crystal; system; method; nearest-neighbour distance from the molecule's C to surface Ru [Å]; height of the precursor Ru atom above the topmost heavy atom of the undisturbed layer [Å]; q_Bader of the adsorbed molecule [e]
clean (0001) facet of Ru; "bis(ethylcyclopentadienyl)ruthenium adsorbed on a full inhibitor layer of diethyl disulfide (bound by Et2S2 → 2 C2H5S*; 2.5 per nm²), less one molecule per cell,, 1.57 nm² cell"; r²SCAN+rVV10; 2.63; 0.6; -0.06